Calculations on Cd2 Mg1 S3 (Cmc2$_1$) with r2SCAN yield a shear modulus μ of 18 GPa and an elastic modulus (E) of 49 GPa.
With r²SCAN+rVV10 with HSE06 band edges, we obtain for orthorhombic Sr$_2$In$_2$O$_5$(100) on monoclinic Al$_2$O$_3$(100) a valence-band edge of Sr$_2$In$_2$O$_5$ above that of Al$_2$O$_3$ of 1.27 eV and a conduction-band edge of Sr$_2$In$_2$O$_5$ above that of Al$_2$O$_3$ of -3.07 eV.
Calculations on cubic HfN(100) grown on cubic BaS(100) with r²SCAN+rVV10 yield a minimum distance across the interface d$_{min}$ of 2.76 angstrom and an interface dipole Δ of 0.276 eV.
Calculations on orthorhombic ScGe(001) grown on anosovite-type Ta$_3$N$_5$(001) with r²SCAN+rVV10 yield a minimum distance across the interface d$_{min}$ of 2.12 angstrom and an interface dipole Δ of -0.0394 eV.
With r²SCAN+rVV10 with HSE06 band edges, we obtain for cubic BP(110) on orthorhombic perovskite BaTiO$_3$(010) a valence-band edge of BP above that of BaTiO$_3$ of 2.72 eV and a conduction-band edge of BP above that of BaTiO$_3$ of 1.16 eV.
With r²SCAN+rVV10, we obtain for Fm-3m Au(111) on I4/mmm Ba2ZrO4(001), fit 2 a minimum distance across the interface d$_{min}$ of 2.31 angstrom and an interface dipole Δ of 2.25 eV.
With r²SCAN+rVV10, we obtain for orthorhombic Ru$_2$Si(001) grown on double perovskite Ca$_3$WO$_6$(001), fit 2 a minimum distance across the interface d$_{min}$ of 1.69 angstrom and an interface dipole Δ of 2.41 eV.
Calculations on the (001) surface of Fe2 Si2 Y1 (I4/mmm) with r2SCAN yield a work function of 2.49 eV.
Calculations on the interface between Al$_{0.9}$P$_{0.1}$O$_{1.6}$ and GaN with r²SCAN with hybrid band edges (remark: a learned potential made the glass; this method failed a lab check: barrier for electrons) yield a ΔE$_c$ (Al$_{0.9}$P$_{0.1}$O$_{1.6}$ minus GaN) of 2.93 eV.
With r²SCAN+rVV10 with HSE06 band edges, we obtain for cuprite Cu$_2$O(110) with a cubic HoTl(110) overlayer (remark: this method failed a lab check: a barrier's change between two metals on one substrate; 4f levels left out) an n-type Schottky barrier of 0.774 eV and a p-type Schottky barrier of 1.18 eV.
With r2SCAN, we obtain for As1 Be1 P1 Sn1 (Cc) a shear modulus μ of 51 GPa and an elastic modulus (E) of 124 GPa.
Calculations on tetragonal TiAlN$_2$(001) [rock salt (100)] grown on orthorhombic BiNbO$_4$(010) with r²SCAN+rVV10 yield a minimum distance across the interface d$_{min}$ of 1.71 angstrom and an interface dipole Δ of 0.593 eV.
With r2SCAN, we obtain for the (311) surface of SrBi2Nb2O9 (Cmc21) an E$_{surf}$ of 0.90 J/m^2.
With HSE06 + SOC, we obtain for the Si$_{0.40625}$Ge$_{0.59375}$/Si$_{0.21875}$Ge$_{0.78125}$ interface, strained to Si$_{0.75}$Ge$_{0.25}$ (001) a conduction-band edge of Si$_{0.21875}$Ge$_{0.78125}$ above that of Si$_{0.40625}$Ge$_{0.59375}$ of 0.0741 eV, a valence-band edge of Si$_{0.40625}$Ge$_{0.59375}$ above that of Si$_{0.21875}$Ge$_{0.78125}$ of -0.198 eV, a calculated bandgap of Si$_{0.40625}$Ge$_{0.59375}$ of 0.834 eV and a calculated bandgap of Si$_{0.21875}$Ge$_{0.78125}$ of 0.710 eV.
With r²SCAN+rVV10, we obtain for scheelite ZrGeO$_4$(001) grown on hexagonal AlN(10$\bar{1}$0) a W$_{sep}$ of 1.52 J/m^2, a minimum distance across the interface d$_{min}$ of 1.76 angstrom and an interface dipole Δ of 0.127 eV.
With r²SCAN+rVV10 with HSE06 band edges, we obtain for M-fergusonite PrNbO$_4$(110) on cubic Ge(111), fit 2 (remark: 4f levels left out) a valence-band edge of PrNbO$_4$ above that of Ge of -3.35 eV and a conduction-band edge of PrNbO$_4$ above that of Ge of 1.21 eV.